At the DFT (PBEsol) level, a neutral Ga vacancy (site 2 of 4) in Ga8Al3 (C2/m) (44-atom cell) shows an average outward relaxation of the first-neighbor shell around the defect of -0.103 Å and a largest atomic shift in the host crystal of 0.230 Å.
According to r2SCAN meta-GGA, the neutral point defect Mg_Zn in Mg2Rh2Zn (P4/mbm) (40-atom host supercell) has an average outward relaxation of the first-neighbor shell around the defect of 0.058 Å and a largest atomic shift in the host crystal of 0.059 Å.
At the r²SCAN+D3(BJ) level, the neutral point defect v_I (site 1 of 3) in Ca2PbI6 (R-3m) (36-atom host supercell) shows an average outward relaxation of the first-neighbor shell around the defect of -0.075 Å and a largest atomic shift in the host crystal of 0.086 Å.
According to r2SCAN meta-GGA, the neutral point defect Ni_Al (10-fold site) in MgNi4Al8 (C2/m) (26-atom host supercell) has an average outward relaxation of the first-neighbor shell around the defect of -0.059 Å and a largest atomic shift in the host crystal of 0.196 Å.
According to DFT (PBEsol), a neutral Ag-on-K antisite in CsKAgSb (Ama2) (32-atom cell) has an average outward relaxation of the first-neighbor shell around the defect of -0.185 Å and a largest atomic shift in the host crystal of 1.016 Å.
At the r2SCAN meta-GGA level, the neutral point defect Ni_Fe in Fe4Pt4Ni5 (P-1) (26-atom host supercell) shows an average outward relaxation of the first-neighbor shell around the defect of -0.010 Å and a largest atomic shift in the host crystal of 0.068 Å.
At the r2SCAN meta-GGA level, the neutral point defect v_In (next to 1 Co and 8 In) in CoIn8 (P31m) (27-atom host supercell) shows an average outward relaxation of the first-neighbor shell around the defect of -0.029 Å and a largest atomic shift in the host crystal of 0.317 Å.
At the r2SCAN meta-GGA level, the neutral point defect v_N in BaLaNO (Pmc2_1) (32-atom host supercell) shows an average outward relaxation of the first-neighbor shell around the defect of 0.181 Å and a largest atomic shift in the host crystal of 0.367 Å.
According to r2SCAN meta-GGA, a neutral Fe-on-Ti antisite in TiFe4In (F-43m) (24-atom cell) (remark: doubtful) has an average outward relaxation of the first-neighbor shell around the defect of -0.019 Å and a largest atomic shift in the host crystal of 0.040 Å.
According to r2SCAN meta-GGA, the neutral point defect v_Ti in ZrTi2N3 (I4/mmm) (30-atom host supercell) has an average outward relaxation of the first-neighbor shell around the defect of 0.099 Å and a largest atomic shift in the host crystal of 0.167 Å.
At the r2SCAN meta-GGA level, the neutral point defect v_O (next to 4 In) in In3AlO6 (P-6m2) (30-atom host supercell) shows an average outward relaxation of the first-neighbor shell around the defect of -0.161 Å and a largest atomic shift in the host crystal of 0.941 Å.
At the r2SCAN meta-GGA level, the neutral point defect v_N (site 2 of 4) in ZrTi5N6 (P4/mmm) (48-atom host supercell) shows an average outward relaxation of the first-neighbor shell around the defect of 0.084 Å and a largest atomic shift in the host crystal of 0.097 Å.